Simulation summary

1. Sc<sub>4</sub>Ga<sub>4</sub>Ti<sub>7</sub>GeNb<sub>4</sub>Sb<sub>4</sub>O<sub>48</sub> (Cm, no. 8): DFT (r2SCAN) ΔH<sub>f</sub> -2.73 eV atom⁻¹
2. ThMo6S8 (R-3): DFT (r2SCAN) ΔH<sub>f</sub> -1.10 eV atom⁻¹
3. La2PbSe (I41/amd): r2SCAN+rVV10 ΔH<sub>f</sub> -1.55 eV atom⁻¹
4. CsYHf<sub>2</sub>O<sub>6</sub> (P-4, no. 81): r2SCAN0 ΔH<sub>f</sub> -3.48 eV atom⁻¹
5. Na<sub>9</sub>TlCaPdSc<sub>4</sub>O<sub>14</sub> (P-1, no. 2): DFT (r2SCAN) ΔH<sub>f</sub> -2.36 eV atom⁻¹
6. Co<sub>4</sub>Ge<sub>3</sub>Sb<sub>6</sub>Te<sub>3</sub> (R-3, no. 148): DFT (r2SCAN) ΔH<sub>f</sub> -0.14 eV atom⁻¹
7. LiAl<sub>3</sub>P<sub>2</sub>S<sub>2</sub> (P-4m2, no. 115): DFT (r2SCAN) ΔH<sub>f</sub> -1.09 eV atom⁻¹
8. Hf<sub>3</sub>Be<sub>2</sub>Ge<sub>2</sub> (Immm, no. 71): DFT (r2SCAN) ΔH<sub>f</sub> -0.65 eV atom⁻¹
9. MgNiMnF<sub>6</sub> (Pmn2<sub>1</sub>, no. 31): r2SCAN+U ΔH<sub>f</sub> -3.03 eV atom⁻¹
10. LaRu<sub>3</sub>B<sub>2</sub> (P6/mmm, no. 191): DFT (r2SCAN) ΔH<sub>f</sub> -0.44 eV atom⁻¹
11. Sc4Se3S2 (C2/m): r2SCAN+rVV10 ΔH<sub>f</sub> -2.04 eV atom⁻¹
12. Hf<sub>15</sub>SiO<sub>32</sub> (I-42m, no. 121): DFT (r2SCAN) ΔH<sub>f</sub> -3.70 eV atom⁻¹
13. SrGe5(P2Se6)3 (Pc): r2SCAN+rVV10 ΔH<sub>f</sub> -0.32 eV atom⁻¹
14. Cu<sub>3</sub>In (P6<sub>3</sub>/mmc, no. 194): DFT-LDA ΔH<sub>f</sub> -0.01 eV atom⁻¹
15. ZnGeF<sub>6</sub> (R-3, no. 148): DFT (r2SCAN) ΔH<sub>f</sub> -2.65 eV atom⁻¹
16. Mo2Tc (P-3m1): r2SCAN+rVV10 ΔH<sub>f</sub> 0.04 eV atom⁻¹
17. Al<sub>4</sub>As<sub>2</sub>S<sub>3</sub> (Imm2, no. 44): r2SCAN+rVV10 ΔH<sub>f</sub> -0.93 eV atom⁻¹
18. InAsSe (Pnma, no. 62): r2SCAN+rVV10 ΔH<sub>f</sub> -0.41 eV atom⁻¹
19. NaGaSnN<sub>2</sub> (P6<sub>3</sub>mc, no. 186): hybrid DFT (HSE06) ΔH<sub>f</sub> -0.16 eV atom⁻¹
20. Cs<sub>2</sub>HgCd<sub>2</sub>Te<sub>3</sub>S (C2, no. 5), non-spin-polarized: DFT (r2SCAN) ΔH<sub>f</sub> -0.83 eV atom⁻¹
21. BeAlRhSe<sub>4</sub> (Imma, no. 74): DFT (r2SCAN) ΔH<sub>f</sub> -0.78 eV atom⁻¹
22. Mg<sub>5</sub>Re<sub>2</sub>H<sub>12</sub> (R-3m, no. 166): DFT (r2SCAN) ΔH<sub>f</sub> -0.28 eV atom⁻¹
23. Pr<sub>2</sub>CuSn<sub>4</sub> (Pnma, no. 62): DFT (PBEsol) ΔH<sub>f</sub> -0.63 eV atom⁻¹
24. SiBCP (P3m1, no. 156): hybrid DFT (HSE06) ΔH<sub>f</sub> -0.25 eV atom⁻¹